Computed values

| formula | system | method | remark | result |
|---|---|---|---|---|
| aqueous Ge-O scission with F⁻ as the etching species (Ge(OGeH3)2(OH)-OGeH3 cluster for GeO2) | explicit solvation by 3 further H2O, 1 mol dm⁻³ etchant, by an associative mechanism | PBE0-D3(BJ)/SMD//B3LYP-D4 | this method missed its lab check; in ωB97M-V/SMD it lies below a neighboring minimum, so is no barrier from that side | ΔG(separated reactants → Ge-O cleavage TS3) at 25 °C 72.3 kJ mol⁻¹ |
| reaction of H2SO4 with In(OH)2(H2O)–AsH2 (model compound for InAs) that cleaves the In–As linkage in aqueous solution | pathway with the new ligand coordinating to the metal first, 3 additional explicit waters, preformed etchant complex at 1 mol/L | PBE0-D3(BJ)/SMD//B3LYP-D4 | this method missed its lab check; includes the metal's uptake of water; the metal may hold too few waters | ΔG(separated reactants → In-As cleavage TS3) at 25 °C -6.8 kJ mol⁻¹; free energy of the product complex with respect to the isolated reactants at 25 °C -40.2 kJ mol⁻¹ |
| the aqueous cleavage of the Zr-O bond of Zr(OH)2F-OZr(OH)3 (a cluster model of ZrO2) by H2O2 (keeping its O-O bond) | 3 further explicit waters, etchant at 1 mol/L, a path on which the metal first binds the new group | ωB97M-V/SMD//B3LYP-D4 | this method missed its lab check; in ωB97M-V/SMD it lies below a neighboring minimum, so is no barrier from that side; includes the metal's uptake of water; the metal may hold too few waters; forms with a further bridge, which can be much lower, were left out | TS3 free energy referenced to the free reactants (H transfer, 25 °C) -98.7 kJ mol⁻¹ |
| the aqueous cleavage of the Si-O bond of SiF-O at a corner of the prism Si6O9, on the edge between its two triangles, whose other corners bear H (a cluster model of SiO2) by H3PO4 | 3 further explicit waters, etchant at 1 mol/L, associative path | ωB97M-V/C-PCM//B3LYP-D4 | this method missed its lab check; in ωB97M-V/SMD it lies below a neighboring minimum, so is no barrier from that side | TS3 free energy referenced to the free reactants (H transfer, 25 °C) 68.6 kJ mol⁻¹ |
| Ge–Si oxidation by HO2⁻(aq) in SiGe modeled as the GeH2F-SiH3 cluster | with 3 extra water molecules treated explicitly, 1 mol L⁻¹ etchant, oxidation via a multistep mechanism | r2SCAN-D4/SMD//B3LYP-D4 | this method missed its lab check; no saddle was found, so a constrained structure stands in for it | ΔG(separated reactants → Ge-Si cleavage TS3) at 25 °C 6.0 kJ mol⁻¹ |
| the aqueous cleavage of the Ge-O bond of Ge(GeH3)3-OH (a cluster model of germanium) by HF2⁻ | 3 further explicit waters, etchant at 1 mol/L, associative path | PBE0-D3(BJ)/SMD//B3LYP-D4 | this method missed its lab check; no saddle was found, so a constrained structure stands in for it | ΔG(separated reactants → Ge-O cleavage TS3) at 25 °C 34.4 kJ mol⁻¹ |
| Si-H cleavage by OH⁻(aq) in SiH(SiH3)F-H (cluster model for Si) | explicit solvation by 3 further H2O, 1 mol dm⁻³ etchant, by an associative mechanism | ωB97M-V/SMD//B3LYP-D4 | this method missed its lab check; in ωB97M-V/SMD it lies below a neighboring minimum, so is no barrier from that side | TS3 free energy referenced to the free reactants (H transfer, 25 °C) 14.4 kJ mol⁻¹ |
| the aqueous cleavage of the Si-C bond of Si(OH)3-CH2SiH3 (a cluster model of SiC or SiCO) by HF | 6 further explicit waters, etchant at 1 mol/L, dissociative path | ωB97M-V/SMD//B3LYP-D4 | this method missed its lab check; no saddle was found, so a constrained structure stands in for it | free energy of TS3 with respect to the isolated reactants at 25 °C for Si–F bond formation with 2 hydrogen transfers 146.8 kJ mol⁻¹ |
| aqueous cleavage of the Si-P bond of SiH2(OH)-PH2 (a cluster model of phosphorus-doped silicon) by HF with H3O⁺ | 3 additional explicit water molecules, 1 M preassociated etchant, associative pathway | PBE0-D3(BJ)/SMD//B3LYP-D4 | this method missed its lab check; no saddle was found, so a constrained structure stands in for it; in ωB97M-V/SMD it lies below a neighboring minimum, so is no barrier from that side | TS3 free energy referenced to the free reactants (Si-O bond making, 25 °C) 14.6 kJ mol⁻¹ |
| the aqueous cleavage of the Si-O bond of Si(OSiH3)F2-OSiH3 (a cluster model of SiO2) by water | 2 further explicit waters, in pure water, associative path | PBE0-D3(BJ)/SMD//B3LYP-D4 | this method missed its lab check; in ωB97M-V/SMD it lies below a neighboring minimum, so is no barrier from that side | TS3 free energy referenced to the free reactants (H transfer, 25 °C) 42.2 kJ mol⁻¹; Gibbs free energy change at 25 °C on going from the separated reactants to transition state 4 (breaking of the Si-O bond) 48.4 kJ mol⁻¹ |
| Si-Si bond rupture of SiHF-Si under attack by F⁻ (with NH4⁺) in aqueous solution, on an edge of a ten-atom cage of silicon with H caps, as on a (100) face (cluster model) | 3 additional explicit water molecules, 1 M preassociated etchant, associative pathway | ωB97M-V/SMD//B3LYP-D4 | this method missed its lab check; in ωB97M-V/SMD it lies below a neighboring minimum, so is no barrier from that side | TS3 free energy referenced to the free reactants (Si-O bond making, 25 °C) 48.3 kJ mol⁻¹ |
| aqueous Ti-O scission with F⁻ as the etching species (Ti(OH)F2-OTi(OH)3 cluster for TiO2) | 3 extra explicit H2O, [etchant] = 1 M, incoming ligand coordinates to the metal first | ωB97M-V/SMD//B3LYP-D4 | this method missed its lab check; no saddle was found, so a constrained structure stands in for it; includes the metal's uptake of water; the metal may hold too few waters; forms with a further bridge, which can be much lower, were left out | ΔG(separated reactants → Ti-O cleavage TS3) at 25 °C -18.6 kJ mol⁻¹ |
| the aqueous cleavage of the Si-N bond of Si(NH2)2(OH)-NHSiH3 (a cluster model of silicon nitride) by water | 2 further explicit waters, in pure water, associative path | ωB97M-V/C-PCM//B3LYP-D4 | this method missed its lab check; in ωB97M-V/SMD it lies below a neighboring minimum, so is no barrier from that side | TS3 free energy referenced to the free reactants (H transfer, 25 °C) 41.6 kJ mol⁻¹ |
| Si–P bond cleavage of the SiF3–PH2 cluster (P-doped Si model) by OH⁻ in water | explicit solvation by 3 further H2O, 1 mol dm⁻³ etchant, by an associative mechanism | ωB97M-V/SMD//B3LYP-D4 | this method missed its lab check; in ωB97M-V/SMD it lies below a neighboring minimum, so is no barrier from that side | TS3 free energy referenced to the free reactants (H transfer, 25 °C) -37.7 kJ mol⁻¹ |
| the aqueous cleavage of the Si-Ge bond of Si(OH)3-GeH3 (a cluster model of SiGe) by acid hydrolysis with H3O⁺ | 3 further explicit waters, etchant at 1 mol/L, associative path | ωB97M-V/C-PCM//B3LYP-D4 | this method missed its lab check; in ωB97M-V/SMD it lies below a neighboring minimum, so is no barrier from that side; probably too high, as the hydronium must stay beside the bond | G(TS3, 3 H transfers) − ΣG(isolated reactants) at 25 °C 111.2 kJ mol⁻¹ |
| reaction of H2SO4 with Si(OSiH3)2F–OSiH3 (model compound for SiO2) that cleaves the Si–O linkage in aqueous solution | 3 additional explicit water molecules, 1 M preassociated etchant, associative pathway | ωB97M-V/SMD//B3LYP-D4 | this method missed its lab check | ΔG(separated reactants → Si-O cleavage TS3) at 25 °C 73.2 kJ mol⁻¹ |
| H2PO4⁻ pathway for Si–O cleavage of the SiO_xN_y model cluster Si(NH2)3-OSiH3 in water | explicit solvation by 3 further H2O, 1 mol dm⁻³ etchant, by an associative mechanism | LC-ωPBE-D3(BJ)/SMD//B3LYP-D4 | this method missed its lab check; in ωB97M-V/SMD it lies below a neighboring minimum, so is no barrier from that side | TS3 free energy referenced to the free reactants (H transfer, 25 °C) -12.5 kJ mol⁻¹ |
| the aqueous cleavage of the Ge-O bond of Ge(OGeH3)2(OH)-OGeH3 (a cluster model of GeO2) by HF2⁻ | 3 further explicit waters, etchant at 1 mol/L, associative path | r2SCAN-D4/SMD//B3LYP-D4 | this method missed its lab check; no saddle was found, so a constrained structure stands in for it | ΔG(separated reactants → Ge-O cleavage TS3) at 25 °C 25.4 kJ mol⁻¹ |
| the aqueous cleavage of the W-O bond of WO2(OH)-OWO2OH (a cluster model of WO3) by HF | 2 further explicit waters, etchant at 1 mol/L, a path on which the metal first binds the new group | LC-ωPBE-D3(BJ)/SMD//B3LYP-D4 | this method missed its lab check; no saddle was found, so a constrained structure stands in for it; includes the metal's uptake of water; the metal may hold too few waters; forms with a further bridge, which can be much lower, were left out | ΔG(separated reactants → W-O cleavage TS3) at 25 °C 4.4 kJ mol⁻¹ |
| aqueous cleavage of the Si-As bond of SiH2(OH)-AsH2 (a cluster model of arsenic-doped silicon) by acid hydrolysis with H3O⁺ | explicit solvation by 3 further H2O, 1 mol dm⁻³ etchant, by an associative mechanism | ωB97M-V/C-PCM//B3LYP-D4 | this method missed its lab check; the vibrations don't confirm a saddle; probably too high, as the hydronium must stay beside the bond | ΔG(TS3, Si–As cleavage + H transfer) vs. separated reactants at 25 °C 60.2 kJ mol⁻¹ |
| cleavage by OH⁻ with N(CH3)4⁺ of the Si–O bond of Si(NH2)(OH)2–OSiH3, a silicon oxynitride cluster, in aqueous medium | 3 additional explicit water molecules, 1 M preassociated etchant, associative pathway | ωB97M-V/SMD//B3LYP-D4 | this method missed its lab check; in ωB97M-V/SMD it lies below a neighboring minimum, so is no barrier from that side | TS3 free energy referenced to the free reactants (H transfer, 25 °C) -8.4 kJ mol⁻¹ |
| the aqueous cleavage of the Ge-O bond of Ge(OH)F2-OSiH3 (a cluster model of SiGe's oxide) by water | 3 further explicit waters, in pure water, associative path | ωB97M-V/C-PCM//B3LYP-D4 | this method missed its lab check; in ωB97M-V/SMD it lies below a neighboring minimum, so is no barrier from that side | G(TS3, 2 H transfers) − ΣG(isolated reactants) at 25 °C 18.3 kJ mol⁻¹; free energy of the H-transfer transition state TS4 relative to the isolated reactants at 25 °C 14.7 kJ mol⁻¹ |
| aqueous-phase reaction of HF2⁻ with Si(SiH3)F2-SiH3 (Si cluster model) that breaks the Si-Si bond | explicit solvation by 6 further H2O, 1 mol dm⁻³ etchant, by an associative mechanism | LC-ωPBE-D3(BJ)/SMD//B3LYP-D4 | this method missed its lab check; no saddle was found, so a constrained structure stands in for it | relative free energy of TS3 with respect to the isolated reactants (Si-Si bond scission, at 25 °C) 65.9 kJ mol⁻¹ |
| scission of the Sn-O linkage in Sn(CH3)(OH)2-OSn(OH)2CH3, a cluster model for a tin-oxo photoresist, by the H2PO4⁻ anion in water | 3 extra explicit H2O, [etchant] = 1 M, incoming ligand coordinates to the metal first | LC-ωPBE-D3(BJ)/SMD//B3LYP-D4 | this method missed its lab check; no saddle was found, so a constrained structure stands in for it; includes the metal's uptake of water; the metal may hold too few waters; forms with a further bridge, which can be much lower, were left out | Gibbs energy of the third transition state relative to the separated reactants (Sn-O forms and Sn-O breaks, 25 °C) -22.5 kJ/mol |